DFT results

With r2SCAN meta-GGA, we obtain for LiAuF6 (lithium hexafluoroaurate) (R-3, #148) a me* (DOS) of 27 m0, a conduction band effective density of states Nc at 300 K of 3.5e+21 per cm³, a spacing of the two lowest CBs of 0.00 eV, an effective mass (holes) of 3.8 m0, a valence band DOS mass of 9.1 m0 and an effective density of states for holes at T = 300 K of 6.9e+20 per cm³.
With r2SCAN+rVV10, we obtain for Pd2VSe3 (P21/m) an avg. Bader charge (Pd) of -0.03 e, an avg. Bader charge (V) of 1.35 e and an avg. Bader charge (Se) of -0.43 e.
With r2SCAN+rVV10, we obtain for PuU2Rb2Te6 (C2/m, #12) a maximum spin moment within an atomic sphere of 4.97 μB.
When PdS (P42/m) is measured, the band gap is 1.6 eV and the band gap is 1.6 eV (approximate, n-type). With HSE06 hybrid DFT, we obtain for vysotskite (palladium sulfide) a calculated smallest valence-to-conduction band separation at the same k-point of 1.06 eV, a bandgap calculated with spin–orbit coupling (SOC) of 0.86 eV and a calculated minimum direct band gap with spin-orbit coupling of 1.07 eV.
Calculations on Hg2KF7 (Cmmm, #65) with r2SCAN meta-GGA yield a net spin moment μS from a spin-orbit calculation of 0.99 μB per formula unit.
Calculations on La6GeAs3Cl2 (C2/m) with r2SCAN+rVV10 yield an unscreened plasma energy of the conduction electrons of 3.53 eV, an energy of the lowest plasmon mode of 10.50 eV, a fraction of incident sunlight absorbed by an opaque specimen of 63 %, a T_vis of a 10 nm film of 59 %, a width of the hyperbolic region of 0.00 eV and an avg. Im ε_inter for λ from 800 to 2500 nm of 5.0.
With r2SCAN meta-GGA, we obtain for K2RuO5H2 (P2_12_12_1, #19) a maximum spin moment within an atomic sphere of 0.80 μB, a mean spin splitting ⟨ΔEs⟩ of the filled bands (topmost 1 eV) of 0.001 eV, a mean spin splitting ⟨ΔEs⟩ of the empty bands (lowest 1 eV) of 0.00 eV and an E(best non-AM order) − E(best AM order) of 0.4 meV per magnetic atom.
With r2SCAN+rVV10, we obtain for Ba3P2O (Pbam, #55) an E(VB) − E(VB−1) of 0.17 eV.
With r2SCAN+U, we obtain for Rb3NaPu2O9 (P-3m1) a hull distance of 71 meV/atom and a ρ of 6.29 g cm⁻³.
Calculations on BaSrBi2O6 (P21) with r2SCAN meta-GGA yield an E(VB) − E(VB−1) of 0.00 eV.
With r2SCAN meta-GGA, we obtain for RhZnY2O6 (P2_1/c, #14) an elastic modulus c11 of 260 GPa, an elastic modulus c12 of 158 GPa, an elastic modulus c13 of 122 GPa, an elastic modulus c22 of 311 GPa, an elastic modulus c23 of 156 GPa and an elastic modulus c33 of 242 GPa.
With r2SCAN+U+rVV10 shifted to the HSE06 gap, we obtain for CoPbK2Cl6 (P-1, #2) an absorption threshold for vertical transitions at α = 1 μm⁻¹ of 4.20 eV, a calculated energy difference ΔE (absorption onset minus band gap) of 0.49 eV, an absorption threshold for vertical transitions at α = 10 μm⁻¹ of 4.42 eV, a direct contribution to the absorption coefficient at 589 nm of 0.00 per μm and a theoretical maximum power conversion efficiency of a 0.5 μm thick solar cell from direct absorption of 0.1 %.